Computed values

Q: What does DFT-r2SCAN give for Cr4ZrN5 (P63/mmc)?
A: The net magnetic moment μ is 0.00 Bohr magnetons per atom.

Task: estimate the DFT-HSE06 result for LaAcP2 (R-3m).
Answer: theoretical smallest valence-to-conduction band separation at the same k-point 0.63 eV and theoretical Eg^SOC 0.29 eV

Q: What does DFT-r2SCAN give for MgFe2Rh4Hg2H (I4/mmm) (face: (0 0 1))?
A: The average surface energy of the equilibrium crystal shape is 0.77 J m⁻², the percentage area of the main crystallographic form in the equilibrium habit is 65 %, the particle flatness (Wulff model) is 3.8, the elongation of the equilibrium crystal habit is 1, the equilibrium morphology sphericity is 0.69 and the energy of formation for a particle 5 nanometres in size is -0.101 eV atom⁻¹.

Task: estimate the BEEF-vdW, on RPBE's structures result for the (100) surface of LuScAs2 (I41/amd).
Answer: O adsorption energy (BEEF-vdW) 0.10 eV